Computed values

When *SiBrCl<sub>2</sub> → *SiCl<sub>2</sub> + *Br on Mo<sub>3</sub>Si(110) (Si-terminated) is calculated with harmonic transition-state theory on RPBE//rev-vdW-DF2, the base-10 logarithm of the forward reaction rate constant in s⁻¹ at 200 °C is 9.4, the base-10 logarithm of the forward reaction rate constant in s⁻¹ at 300 °C is 9.9, the base-10 logarithm of the forward reaction rate constant in s⁻¹ at 400 °C is 10.4 and the lg(k<sub>rev</sub>/s⁻¹) at 300 °C, site-normalised, unit coverages is 10.6.
When the surface step Al(Me-amd)(C<sub>2</sub>H<sub>5</sub>)<sub>2</sub>(ads) → Al(Me-amd)(C<sub>2</sub>H<sub>5</sub>)(ads) + C<sub>2</sub>H<sub>5</sub>(ads) on the Al/Co termination of CoAl(110) (Me-amd: N,N'-dimethylacetamidinate) is calculated with harmonic transition-state theory on r²SCAN+rVV10//rev-vdW-DF2 (remark: the same calculation in rev-vdW-DF2 missed its lab check on barriers; the slab's lower magnetic state isn't used), the base-10 logarithm of the forward reaction rate constant in s⁻¹ at 200 °C is 10.3, the base-10 logarithm of the forward reaction rate constant in s⁻¹ at 300 °C is 10.6, the base-10 logarithm of the forward reaction rate constant in s⁻¹ at 400 °C is 10.7, the lg(k<sub>rev</sub>/s⁻¹) at 300 °C, site-normalised, unit coverages is 4.1 and the log10 γ at 300 °C, γ = reaction probability per gas-surface collision is 0.0.
We ran harmonic transition-state theory on optB88-vdW//rev-vdW-DF2 on the reaction cyclo[CH<sub>2</sub>CH<sub>2</sub>CH<sub>2</sub>CH<sub>2</sub>CH<sub>2</sub>CH]* → cyclo[CH<sub>2</sub>CH<sub>2</sub>CH<sub>2</sub>CH<sub>2</sub>CHCH]* + H* on Al-terminated RuAl(100) (remark: the same calculation in rev-vdW-DF2 missed its lab check on barriers) and found that its base-10 logarithm of the forward reaction rate constant in s⁻¹ at 200 °C is 2.1, its base-10 logarithm of the forward reaction rate constant in s⁻¹ at 300 °C is 4.1, its base-10 logarithm of the forward reaction rate constant in s⁻¹ at 400 °C is 5.5 and its lg(k<sub>rev</sub>/s⁻¹) at 300 °C, site-normalised, unit coverages is 6.9.
When the splitting of adsorbed BH<sub>2</sub>N(C(CH<sub>3</sub>)(NCH<sub>3</sub>))(CH<sub>3</sub>) into surface-bound BH<sub>2</sub> and N,N'-dimethylacetamidinate fragments on the (111) face of iridium (Me-amd: N,N'-dimethylacetamidinate) is calculated with harmonic transition-state theory on RPBE//rev-vdW-DF2 (remark: a bond is so stretched that an adsorbate may be little more than its pieces; only an estimate, as no saddle converged; further bonds break past the saddle), the base-10 logarithm of the forward reaction rate constant in s⁻¹ at 200 °C is 8.9, the base-10 logarithm of the forward reaction rate constant in s⁻¹ at 300 °C is 9.8 and the base-10 logarithm of the forward reaction rate constant in s⁻¹ at 400 °C is 10.4.
When the elementary step CH<sub>3</sub>N* → CH<sub>3</sub>* + N* at the Al/Ir-terminated (110) surface of IrAl is calculated with harmonic transition-state theory on r²SCAN+rVV10//rev-vdW-DF2 (remark: the same calculation in rev-vdW-DF2 missed its lab check on barriers), the base-10 logarithm of the forward reaction rate constant in s⁻¹ at 200 °C is -6.8, the base-10 logarithm of the forward reaction rate constant in s⁻¹ at 300 °C is -3.3, the base-10 logarithm of the forward reaction rate constant in s⁻¹ at 400 °C is -0.8 and the lg(k<sub>rev</sub>/s⁻¹) at 300 °C, site-normalised, unit coverages is -0.2.
When the reaction TiCpCl3* → TiCpCl2* + Cl* on Si-terminated TiSi(210) (axes b < c < a) is calculated with harmonic transition-state theory on optB88-vdW//rev-vdW-DF2 (remark: the same calculation in rev-vdW-DF2 missed its lab check on barriers), the base-10 logarithm of the forward reaction rate constant in s⁻¹ at 200 °C is 11.5, the base-10 logarithm of the forward reaction rate constant in s⁻¹ at 300 °C is 11.7, the base-10 logarithm of the forward reaction rate constant in s⁻¹ at 400 °C is 11.9, the lg(k<sub>rev</sub>/s⁻¹) at 300 °C, site-normalised, unit coverages is 7.4 and the log10 γ at 300 °C, γ = reaction probability per gas-surface collision is 0.0.
When the reaction Ni(tmeda)(C2H5)Cl* → Ni(tmeda)(C2H4)Cl* + H* on Al/Ni-terminated NiAl(110) (tmeda: tetramethylethylenediamine) is calculated with harmonic transition-state theory on optB88-vdW//rev-vdW-DF2 (remark: the same calculation in rev-vdW-DF2 missed its lab check on barriers), the base-10 logarithm of the forward reaction rate constant in s⁻¹ at 200 °C is -2.6, the base-10 logarithm of the forward reaction rate constant in s⁻¹ at 300 °C is 0.0 and the base-10 logarithm of the forward reaction rate constant in s⁻¹ at 400 °C is 1.8.
When CH<sub>3</sub>CH(CH)NC(CH<sub>3</sub>)O(ads) → CH<sub>3</sub>CH(C)NC(CH<sub>3</sub>)O(ads) + H(ads) on the Co(0001) surface is calculated with harmonic transition-state theory on rev-vdW-DF2 (remark: this method missed its lab check on barriers), the base-10 logarithm of the forward reaction rate constant in s⁻¹ at 200 °C is 9.8, the base-10 logarithm of the forward reaction rate constant in s⁻¹ at 300 °C is 10.4, the base-10 logarithm of the forward reaction rate constant in s⁻¹ at 400 °C is 10.8 and the lg(k<sub>rev</sub>/s⁻¹) at 300 °C, site-normalised, unit coverages is 8.6.
When Mo(OH)Cl<sub>4</sub>* dissociation to MoCl<sub>4</sub>* and OH* on the silicon-terminated hexagonal MoSi<sub>2</sub>(10-11) surface is calculated with harmonic transition-state theory on RPBE//rev-vdW-DF2 (remark: the surface itself rearranges), the base-10 logarithm of the forward reaction rate constant in s⁻¹ at 200 °C is 7.4, the base-10 logarithm of the forward reaction rate constant in s⁻¹ at 300 °C is 8.5, the base-10 logarithm of the forward reaction rate constant in s⁻¹ at 400 °C is 9.3 and the lg(k<sub>rev</sub>/s⁻¹) at 300 °C, site-normalised, unit coverages is 5.7.
When SiH<sub>2</sub>CH<sub>3</sub>(ads) → SiHCH<sub>3</sub>(ads) + H(ads) on the Ru(0001) surface is calculated with harmonic transition-state theory on optB88-vdW//rev-vdW-DF2 (remark: the same calculation in rev-vdW-DF2 missed its lab check on barriers; a bond is so stretched that an adsorbate may be little more than its pieces), the base-10 logarithm of the forward reaction rate constant in s⁻¹ at 200 °C is 11.5, the base-10 logarithm of the forward reaction rate constant in s⁻¹ at 300 °C is 11.7, the base-10 logarithm of the forward reaction rate constant in s⁻¹ at 400 °C is 11.9 and the lg(k<sub>rev</sub>/s⁻¹) at 300 °C, site-normalised, unit coverages is 10.8.
We ran harmonic transition-state theory on rev-vdW-DF2 on the reaction N2H4* → NH2NH* + H* on Rh(211) (remark: this method missed its lab check on barriers) and found that its base-10 logarithm of the forward reaction rate constant in s⁻¹ at 200 °C is 7.5, its base-10 logarithm of the forward reaction rate constant in s⁻¹ at 300 °C is 8.5, its base-10 logarithm of the forward reaction rate constant in s⁻¹ at 400 °C is 9.2, its lg(k<sub>rev</sub>/s⁻¹) at 300 °C, site-normalised, unit coverages is 4.5 and its log10 γ at 300 °C, γ = reaction probability per gas-surface collision is 0.0.
We ran harmonic transition-state theory on RPBE//rev-vdW-DF2 on CH<sub>3</sub>CH(CH<sub>2</sub>)NC(CH<sub>3</sub>)NCH(CH<sub>3</sub>)CH<sub>3</sub>(ads) → CH<sub>3</sub>CH(CH<sub>3</sub>)NC(CH<sub>3</sub>)NC(CH<sub>2</sub>)CH<sub>3</sub>(ads) + H(ads) on Al-terminated θ-phase CuAl<sub>2</sub>(001) and found that its base-10 logarithm of the forward reaction rate constant in s⁻¹ at 200 °C is 2.8, its base-10 logarithm of the forward reaction rate constant in s⁻¹ at 300 °C is 4.6, its base-10 logarithm of the forward reaction rate constant in s⁻¹ at 400 °C is 5.9 and its lg(k<sub>rev</sub>/s⁻¹) at 300 °C, site-normalised, unit coverages is 10.2.